According to HSEsol, Fe5Co3PtNi(110) [P4mm, #99] (3.8 Å thick film) (remark: doubtful) has a work function φ of 4.53 eV.
At the HISS level, a (100) slab of Mg2Ru2Sn (around 10 Å in thickness, indices relative to the ordered structure's axes) (remark: doubtful: the cells may be in different spin or electronic states, so their differences needn't come from the stated change) shows a work function φ of 3.71 eV.
According to DFT-PBEsol, the (110) surface of RuIr [I41/amd] (8.1 Å film) has a work function φ of 4.62 eV.
At the DFT-HSE06 level, In4GeS3(100) [I4/mmm, #139] (11.2 Å thick film) shows a work function φ of 4.17 eV.
According to BEEF-vdW, Ag2CuSnSe4(100) [I-42m, #121] (11.4 Å thick film) has a work function φ of 5.17 eV.
At the r2SCAN+SOC level, Sr3RuC4(010) [C2/m, #12] (5.6 Å thick film) shows a work function φ of 3.37 eV.
According to PBEsol+SOC, Hf3Mn2Ag(110) [P4/mmm, #123] (4.4 Å thick film) has a work function φ of 3.93 eV.
According to DFT-HSE06, the (110) surface of HfMoSi4 [P4/mmm] (9.1 Å film) has a work function φ of 4.20 eV.
At the DFT-PBEsol level, BaAg4Sb2(100) [P4_2/mnm, #136] (8.5 Å thick film) (remark: doubtful) shows a work function φ of 4.22 eV.
According to DFT-r2SCAN, a (100) slab of HfWSi (thickness ≈ 10 Å, Ti substituted for the outermost Hf) has a work function φ of 3.09 eV.
According to DFT-r2SCAN, the (11-20) surface of Ru2Co2NiAl5 [R-3m] (6.1 Å film) has a work function φ of 4.81 eV.
At the DFT-PBEsol level, the (001) surface of TaNbC2 [I41/amd] (6.7 Å film) shows a work function φ of 3.59 eV.